Computed values

PET-OMAD-S (machine-learned potential) predicts that Ru3Mo [P3m1] (uniaxially strained by +2% along [0001]) has a volume of 14.0 Å³ per atom. GGA-PBEsol gives NaCsSeO4 [P-3m1] an energy of formation of -1.35 eV per atom. GGA-PBEsol gives Cu3Mn [Cmmm] (uniaxially strained by -0.75% along [010]) (remark: not the ground state) a lattice constant a of 5.184 Å, a lattice constant b of 7.098 Å, a lattice constant c of 2.591 Å, a density of 8.554 g/cm³, a mean distance to the nearest neighbour of 2.551 Å and a shortest distance from Cu to its first shell of neighbours of 2.551 Å. r2SCAN meta-GGA predicts that SnSiO4 [I-4] has a mean electron mass of 0.60 electron masses. GGA-PBEsol gives CsSbNb2O7 [P4/mmm] a volume of 15.2 Å³ per atom. MACE-MPA-0 (machine-learned potential) predicts that TiZrCr2N4 [Pmm2] has a volume of 9.7 Å³ per atom. DFT-LDA gives W3NbS8 [P-6m2] (remark: doubtful: it includes the strain energy of another functional's geometry) an energy of formation of -1.07 eV per atom. rev-vdW-DF2 gives TaWTe4 [P-6m2] (biaxially strained by +3% in the (0001) plane, cell otherwise fixed) a mean distance to the nearest neighbour of 2.793 Å, a shortest distance from W to its first shell of neighbours of 2.773 Å and a longest distance from W to its first shell of neighbours of 2.773 Å.